Calculated properties

Within r2SCAN, KAg(NO3)2 (space group P21/c) is found to have an elastic stiffness C44 of 10.8 GPa, an elastic stiffness C55 of 10.1 GPa, an elastic stiffness C66 of 13.5 GPa, an elastic stiffness C15 of 5.9 GPa, an elastic stiffness C25 of 3.9 GPa and an elastic stiffness C35 of 4.4 GPa.

Within r2SCAN+rVV10, Fr2LiAsS4 (space group Cmc21) is found to have a first-neighbor distance r(As–S) of 2.17 Å, a first-neighbor distance r(Li–S) of 2.39 Å and a first-neighbor distance r(Fr–S) of 3.54 Å.

Within r2SCAN, the 121Sb Mössbauer spectrum of Hf3TiSb2As2 (space group P3m1) is found to have a mean isomer shift δ with respect to InSb of 1.57 mm/s.

Cs2TlMn2Cl7 (space group I4/mmm) was studied in r2SCAN+U+rVV10, where its V/N equals 28.4 Å³ per atom.

Within r2SCAN+rVV10, LiTeO2Br (space group P21/m) is found to have an in-plane m_e* of 0.75 m_e, an electron DOS effective mass of 4.8 m_e, an effective conduction band density of states (300 K) of 2.6e+20 cm^-3, an energy separation between the two lowest conduction bands of 0.85 eV, a m_h* of 1.2 m_e and an effective hole mass in the layer plane of 0.94 m_e.

BaAuAlSn2 (space group I4mm) was studied in r2SCAN, where its shear modulus equals 27.6 GPa, its Young modulus equals 71.7 GPa, its Poisson's ratio σ equals 0.30, its density ρ equals 7.55 g/cm³, its incompressibility K equals 59.3 GPa and its universal anisotropy index (5G_V/G_R + K_V/K_R − 6) equals 0.73.

Within r2SCAN, PrZn5 (space group P6/mmm) is found to have a real dielectric function ε_1(633 nm) of 5.3 and an imaginary part of the dielectric constant at a wavelength of 633 nm of 25.

Ti12IrIn3 (space group P4/mmm) was studied in r2SCAN, where its electronic density of states at the Fermi level N(E_F) equals 0.76 per eV per atom.

Within r2SCAN, Co2NiCuN (space group P4/mmm) is found to have a Co 3d partial density of states at the Fermi level per eV per Co atom of 0.94, a Ni 3d partial density of states at the Fermi level per eV per Ni atom of 0.70, a Cu 3d partial density of states at the Fermi level per eV per Cu atom of 0.15 and a N 2p partial density of states at the Fermi level per eV per N atom of 0.16.

Within r2SCAN, Sc2CrAlC (space group P4/mmm) is found to have a Sc 3d electron count per atom (filled states) of 1.8, an occupied Sc 3d band center relative to the Fermi level of -2.23 eV, a Cr 3d electron count per atom (filled states) of 4.9, an occupied Cr 3d band center relative to the Fermi level of -2.14 eV, an Al 3p electron count per atom (filled states) of 2.6 and an occupied Al 3p band center relative to the Fermi level of -2.01 eV.

CdSiAsP (space group Cc) was studied in r2SCAN, where its splitting of the top two valence bands equals 0.23 eV.

NaSr2MnH6 (space group Fm-3m) was studied in r2SCAN shifted to the HSE06 gap, where its RI (long-wavelength limit) equals 2.07, its high-frequency dielectric constant equals 4.28, its refractive index at a wavelength of 589 nm equals 2.15, its Abbe number equals 17, its threshold energy for direct absorption of 1 per micrometer equals 3.33 eV and its calculated energy difference ΔE (absorption onset minus band gap) equals 0.27 eV.

Within HSE06, half-Heusler HoPdBi (remark: 4f levels left out) is found to have a calculated bandgap energy of 0.14 eV.

Within r2SCAN+rVV10, La2CoS (space group Cmcm) is found to have an electronic density of states at the Fermi level N(E_F) of 0.43 per eV per atom.

cubic KMnCl3 was studied in HSE06, where its calculated minimum vertical gap between the valence and conduction bands equals 5.62 eV.

12442-type KCa2Fe4As4F2 was studied in r2SCAN, where its unsigned quadrupole coupling constant (QCC) of Ca equals 0.559 MHz, its highest-frequency Ca NQR line equals 0.120 MHz, its main component V_zz of the EFG tensor at Fe equals -4.04 ×10²¹ V/m², its EFG asymmetry (Fe) equals 0.30, its main component V_zz of the EFG tensor at F equals -0.84 ×10²¹ V/m² and its EFG asymmetry (F) equals 0.81.